Computed values

formula, system, method, remark, mean static dielectric constant ε0, static k-value in the a direction, static permittivity in the b direction, c-axis static dielectric constant
anatase TiO2 with 1 Pb for Ti and 2 Ta for Ti in 8 formula units, "lowest arrangement found, stress-free, space group P2, the ideal anatase cell's axes a ≤ b, single domain at 0 K and fixed strain", PBEsol, the same calculation in r2SCAN+rVV10 missed its lab check; functionals disagree on how polar it is, 37.4, 42.8, 42.8, 26.5